Computed values

We ran r²SCAN on HSE06 geometries on a N–F defect pair (N_O–F_i) in monoclinic hafnium(IV) oxide (P2_1/c, monoclinic) (charge -1, spin 1/2, on the O site with 3 Hf at a mean 2.08 Å, about C1 symmetry, nucleus: Hf with 7 O at 2.04 to 2.25 Å, 4.37 Å from the atom with the most spin) (remark: this charge is never the stable one; the isotropic part lacks core polarization) and found that its A_iso(¹⁷⁷Hf) is 8.40 MHz and its b(¹⁷⁷Hf) in A∥ = a + 2b is 1.14 MHz. We ran r²SCAN+rVV10 on tetragonal (P42/nmc) Hf0.5Zr0.5O2 with Er on 6.25% of the cation sites and compensating vacancies on 1.56% of the O sites (clamped to the polar phase's (111) plane at +2% biaxial strain, in its own lowest orientation, one quasi-random Hf15Zr15Er2O63 cell) (remark: the tetragonal cell is distorted, and is tetragonal only on average) and found that its mass density ρ is 8.202 g/cc and its effective IR-active phonon frequency is 230 1/cm. We ran RPBE on r²SCAN geometries on a substitutional Ag impurity at the C site (AgC) in tantalum(IV) carbide (Fm-3m, cubic) (remark: not checked against measurements) and found that its dissolution energy of Ag with bulk Ag and diamond as reference states is 5.92 eV. We ran rev-vdW-DF2 on monolayer InSe on a polar monolayer of α-In2Se3-type Al2Te3 (1×1 on 1×1 cells, the polar layer strained to fit, the polar layer's dipole towards InSe, which lies on its fourfold side) (remark: not checked against measurements; rough, as the gap is nearly or fully closed) and found that its conduction band offset ΔE_c (InSe minus polar layer) is -0.890 eV and its conduction band minimum of InSe relative to the vacuum level below the polar layer is -5.558 eV. We ran LAK on r²SCAN geometries on an O atom (bonded to 2 In, 1 Ga and 1 Zn; to 1 In, 1 Ga and 1 Zn without the defect; 3.63 Å from the defect) at an O vacancy holding one H (charge +1; as H on metal; the missing O was bonded to 1 In, 2 Ga and 1 Zn; nearest metals Ga at 2.0 Å, Ga at 2.2 Å, Zn at 2.2 Å, In at 2.6 Å and Ga at 2.9 Å) in amorphous In-Ga-Zn-O (In:Ga:Zn = 2:3:1) (remark: such values missed their lab check; a learned potential made the glass; includes a lasting rearrangement of the glass) and found that its ¹⁷O quadrupolar coupling constant C_Q is 3.54 MHz. When a C atom (in C4H10AlO; bonded to 3 H and C; one of 2 alike) of reacted AlMe2(OiPr) (split into C4H10AlO (on O) and CH3 (on Si)) on a-SiO2 with OH coverage of 4.1 nm⁻² (coverage 0.69 per nm²) is calculated with r²SCAN+rVV10 (remark: one small patch, and a learned potential made the glass; the surface is metastable, as it has a lower form; other products may be lower), the C-H bond distance is 1.09 Å, the length of the C–C bond is 1.52 Å and the vertical position with respect to the top non-H surface atom prior to adsorption is 2.0 Å. When the reaction [C3H4F3S]* + MoO2Cl2 → Cl* + [C3H4F3S]MoO2Cl at a full inhibitor layer of CF3C2H4SH (bound by CF3C2H4SH + OH* → C3H4SF3* + H2O; 2.7 per nm²) on amorphous Al2O3 with 7.2×10¹⁴ OH/cm² (1.11 nm² cell, gas at 10 Pa) is calculated with transition-state theory on ωB97M-V//r²SCAN+rVV10 (remark: not checked against measurements; no saddle was found; one patch of a glass that a learned potential made; the products lie above the transition state; the slab has a lower form; with estimated vibrations), the log10(r_net / s⁻¹) per site at 250 °C, competing reactions neglected is 4.2, the log10(r_net / s⁻¹) per site at 400 °C, competing reactions neglected is 4.1 and the log10(r_net / s⁻¹) per site at 550 °C, competing reactions neglected is 4.1. We ran LAK on r²SCAN geometries on a Ga atom (neighbours O at 1.77, 1.87, 1.89 and 1.93 Å; nearest metal Ga at 2.79 Å; 2.26 Å from the defect) at an O vacancy (charge +1; the missing O was bonded to 2 Ga and 1 Zn; nearest metals Zn at 1.9 Å, Ga at 2.1 Å, Ga at 2.3 Å, Ga at 3.2 Å and Zn at 3.2 Å) in amorphous Ga-Zn oxide (Ga:Zn = 1:1) (remark: a learned potential made the glass; it may ionize in a larger cell; this form is never the stable one in HSE06) and found that its site-projected s spin magnetisation (PAW sphere) is 0.003 electrons, its n_p↑ − n_p↓ within the atomic PAW sphere is -0.001 electrons and its d-projected spin population within the atomic PAW sphere is 0.003 electrons.